Simulation summary

Calcium replacing hafnium next to nitrogen replacing oxygen (Ca(Hf)–N(O)) in monoclinic hafnium(IV) oxide (charge +2, spin 1/2, on the O site with 3 Hf at a mean 2.08 Å, about C1 symmetry, nucleus: Hf with 7 O at 2.05 to 2.22 Å and 1 N at 2.60 Å, 2.6 Å from the atom with the most spin) was studied in HSE06 (remark: the isotropic part lacks core polarization), where its smallest-magnitude principal value of the ¹⁷⁷Hf hyperfine tensor equals 0.66 MHz, its hafnium-177 hyperfine interaction tensor eigenvalue with the middle absolute value equals -4.46 MHz and its hafnium-177 hyperfine interaction tensor eigenvalue farthest from zero equals -6.06 MHz.